[rVV10] NbWS3Te (Pm), neutral tungsten vacancy (VW), 36-atom cell, from the pure elements: energy of formation = 3.4 eV
[BEEF-vdW] Ba4SrGaAl5 (P-6m2), neutral aluminum vacancy (VAl) (3-fold site), 33-atom cell, from the pure elements (remark: doubtful: it includes the strain energy of another functional's geometry): energy of formation = 1.1 eV
[hybrid DFT (HSE06)] Ca3CrN3 (Cmcm), neutral calcium vacancy (VCa) (site 1 of 2), 28-atom cell, from the pure elements (remark: doubtful: it includes the strain energy of another functional's geometry): energy of formation = 2.0 eV
[hybrid DFT (HSE06)] ZrTi3C2Se2 (P3m1), neutral selenium-on-titanium antisite defect (SeTi) (site 1 of 3), 32-atom cell, from the pure elements (remark: doubtful: it includes the strain energy of another functional's geometry): energy of formation = 6.2 eV
[r2SCAN+rVV10] TiNi2Cu (P4/mmm), neutral copper-on-nickel antisite defect (CuNi), 32-atom cell, from the pure elements: energy of formation = 0.6 eV
[DFT (r2SCAN)] V3RuRh4 (Amm2), neutral ruthenium vacancy (Vac_Ru), 32-atom cell, from the pure elements (remark: doubtful: the cells may be in different spin or electronic states, so their differences needn't come from the stated change): energy of formation = 1.7 eV
[DFT (PBEsol)] PtNi5Al6 (Cmmm), neutral carbon interstitial (C_i), 36-atom cell, from the pure elements: energy of formation = 2.7 eV
[PET-OMat-S (machine-learned potential)] Zr4VC2N3 (Imm2), neutral C-on-N antisite (site 3 of 3), 30-atom cell, from the pure elements: energy of formation = 1.8 eV
[DFT (r2SCAN)] YCu2Zn (Pnma), neutral Cu vacancy (9-fold site), 32-atom cell, from the pure elements: energy of formation = 0.7 eV
[rMS-RPBEl] CsTe2O6 (Fd-3m), neutral nitrogen interstitial (N_i), 36-atom cell, from the pure elements (remark: doubtful: it includes the strain energy of another functional's geometry): energy of formation = 3.6 eV
[MS-PBEl] Pd6AuSn12 (R-3), neutral Pd vacancy, 38-atom cell, from the pure elements (remark: doubtful: it includes the strain energy of another functional's geometry): energy of formation = 1.7 eV
[DFT (PBEsol)] Mg2Cd2ZnTe5 (I-4m2), neutral tellurium vacancy (VTe) (next to 4 Cd), 50-atom cell, from the pure elements: energy of formation = 2.4 eV
[BEEF-vdW] InAlAsSb (P3m1), neutral aluminum-on-antimony antisite defect (AlSb), 36-atom cell, from the pure elements (remark: doubtful): energy of formation = 2.1 eV
[optB88-vdW] Ca2Pd3Zn (R-3m), neutral palladium-on-zinc antisite defect (PdZn), 24-atom cell, from the pure elements (remark: doubtful: it includes the strain energy of another functional's geometry): energy of formation = 0.1 eV
[hybrid DFT (HSE06)] CaIr4Zn8 (I4/mmm), neutral Ca-on-Ir antisite, 26-atom cell, from the pure elements (remark: doubtful: it includes the strain energy of another functional's geometry): energy of formation = 2.5 eV
[r2SCAN+SOC] Y3AuAl3Si2 (P31m), neutral aluminum vacancy (VAl), 54-atom cell, from the pure elements (remark: doubtful: it includes the strain energy of another functional's geometry): energy of formation = 0.7 eV